[HISS] H_i in a-In-Ga-Zn-O (In:Ga:Zn = 4:2:3), 168-atom sample no. 6, Fermi level at the conduction band minimum, against ½H2 (remark: a learned potential made the glass; not checked against measurements): formation energy at the most stable site (charge +1) = -0.73 eV, formation energy at the most stable site (charge -1, counting only the hydride at -1) = 0.25 eV
[optB88-vdW//rev-vdW-DF2] the reaction CH3OH* → CH3O* + H* on Rh(111) precovered with 9.9 CO per nm², 1.01 nm² cell (remark: the same calculation in rev-vdW-DF2 missed its lab check on clean surfaces' barriers; the barrier may be too high, as the path starts above the reactants' lowest state): activation barrier from the adsorbed reactant = 1.35 eV, reverse activation barrier from the separately adsorbed products = 0.93 eV, energy of the transition state relative to the gas-phase reactant = 0.57 eV, energy of the transition state less that on the clean surface, both relative to the gas = 0.42 eV
[RPBE + harmonic transition-state theory on rescaled r²SCAN geometries and vibrations] V (vanadium metal) (No. 229), hydrogen interstitial migration, no tunneling, under 1 bar of H2, as if the solution stayed dilute and no compound formed (remark: the same calculation in r2SCAN missed its lab check on activation energies; run without spin, though r2SCAN would give the crystal moments; rough, as the barrier is comparable to kT; beyond the dilute limit, so only a formal value): log10 of the permeability in atoms/(m s) (100 °C) = 20.5, log10 of the permeability in atoms/(m s) (400 °C) = 20.0
[RPA@PBEsol//r²SCAN+rVV10] HF adsorbed on aminated monoclinic HfO2(001), with 3.8 bridging NH2 and 3.8 bridging OH per nm², coverage 0.95 per nm², intact (remark: not checked against measurements; the surface is metastable, as it has a lower form; at best metastable, as a reacted form is lower in r2SCAN+rVV10): adsorption energy (negative if bound) = -0.28 eV
[rev-vdW-DF2] bilayer SnSe2 stacked AbC AcB with one layer rotated in plane by 180°, under a vertical pressure of 4 GPa, sites lettered from the bottom, anions in capitals (remark: not checked against measurements; sensitive to the choice of valence shells): interlayer spacing between the facing atomic planes = 2.451 Å
[PBE0-D3(BJ)/SMD//B3LYP-D4 with no outer waters] aqueous conversion of [Ce(C2H3O2)2(H2O)6]⁺ (capped square antiprismatic, doublet, ligand bound by 3 carboxyl O) to [Ce(C2H3O2)2(H2O)6]⁺ (bicapped square antiprismatic, doublet, ligand bound by 4 carboxyl O), ligand, in any protonation state: acetate (remark: not checked against measurements): standard Gibbs energy change at 25 °C = 14.8 kJ/mol
[ωB97M-V//ωB97X-D3(BJ)] gaseous SiF3(OPh), name: trifluoro(phenoxy)silane (remark: the ion is at best metastable): Si 3s share of the extra electron's orbital in the relaxed anion = 32 %, Si 3p share of the extra electron's orbital in the relaxed anion = 26 %, F 2p share of the extra electron's orbital in the relaxed anion = 12 %, O 2p share of the extra electron's orbital in the relaxed anion = 10 %, C 2p share of the extra electron's orbital in the relaxed anion = 6 %, share of the extra electron's orbital in the relaxed anion that lies outside the free atoms' occupied shells = 10 %
[ωB97M-V/SMD//B3LYP-D4 with no outer waters and a literature proton hydration energy] the aqueous equilibrium HBr ⇌ Br⁻ + H⁺ (remark: this method missed its lab check; the method's mean absolute error on like measurements is 3.0 log units): pKa at 25 °C = -6.2, standard Gibbs energy of reaction at 25 °C = -35.1 kJ/mol
[rev-vdW-DF2] hydroxylated α-Al2O3(0001), with 15.3 bridging OH per nm², band of the bend of CH bonded to two C and Hf (mixed with the C-C stretch of CH bonded to two C and Hf; the highest in wavenumber of 8 such; one mode per cell) at the reacting site after the step O-H* + Hf(MeCp)2Me(OMe) → O-Hf(MeCp)2(OMe)* + CH4, 1.4 nm² cell (remark: not checked against measurements; the product may have lower forms): infrared intensity (per cell, field normal to the surface) = 0.0 km/mol
[DFT (r2SCAN)] amorphous In-Ga-Zn-O (In:Ga:Zn = 10:1:1), O atom (bonded to 3 In; 3.14 Å from the defect) at an O vacancy (charge +2; the missing O was bonded to 3 In and 1 Zn; nearest metals Zn at 2.3 Å, In at 2.3 Å, In at 2.4 Å, In at 2.7 Å and Zn at 3.1 Å) (remark: such values missed their lab check; a learned potential made the glass): quadrupole coupling C_Q of ¹⁷O = 6.12 MHz, field-gradient asymmetry η = 0.55
[harmonic transition-state theory on r²SCAN+rVV10//rev-vdW-DF2] the reaction Ru(cymene)(chd)* → Ru(cyclo[C(C(CH3)2)CHCHC(CH3)CHCH])(chd)* + H* on Ru(0001) precovered with 10.1 H per nm², 1.59 nm² cell, chd: 1,3-cyclohexadiene, cymene: p-cymene (remark: the same calculation in rev-vdW-DF2 missed its lab check on clean surfaces' barriers; the search may have missed a lower arrangement of the layer; may be too fast, as any rise to the separated fragments isn't counted): log10 of the forward rate constant in s⁻¹ (200 °C) = 10.6, log10 of the forward rate constant in s⁻¹ (300 °C) = 11.0, log10 of the forward rate constant in s⁻¹ (400 °C) = 11.3
[ωB97M-V//ωB97X-D3(BJ)] gaseous Sb(SiMe3)2, name: bis(trimethylsilyl)antimony (remark: not checked against measurements; a ground state's spin is unsure): adiabatic ionization energy = 7.10 eV
[rev-vdW-DF2] SiH3 adsorbed on Mo(110) precovered with 4.5 N(CH3)2 per nm², 1.12 nm² cell (remark: the layer rearranges into a higher form than its reference, and a lower one may exist): shortest bond from adsorbate Si to surface Mo = 2.44 Å, shortest bond from adsorbate H to surface Mo = 1.84 Å, longest Si-H bond length within the adsorbate = 1.78 Å
[DFT (LDA)] anatase-phase TiO2 with 2 Ga substituted for Ti and 1 O atom removed in a cell of 8 formula units, lowest arrangement found, stress-free, space group C2/m, the ideal anatase cell's axes a ≤ b, single domain at 0 K and fixed strain (remark: the same calculation in r2SCAN+rVV10 missed its lab check; the anatase cell is probably only metastable): lowest principal static permittivity = 16.7, middle principal static permittivity = 20.6, highest principal static permittivity = 25.5
[B2GP-PLYP-D3(BJ)//ωB97X-D3(BJ)] gas-phase dissociation Se(iPr)Cl → SeCl + iPr (remark: not checked against measurements): bond dissociation energy at 0 K = 2.52 eV
[ωB97M-V//PBE0-D3(BJ)] gas-phase reaction SnCl3(NHiPr) → SnHCl3 + HN=CMe2 (remark: not checked against measurements): activation enthalpy at 298 K (one step) = 210.2 kJ/mol, Gibbs energy of activation at 298 K and 1 bar (one step) = 212 kJ/mol, Gibbs energy of activation at 500 K and 1 bar (one step) = 212 kJ/mol, Gibbs energy of activation at 700 K and 1 bar (one step) = 212 kJ/mol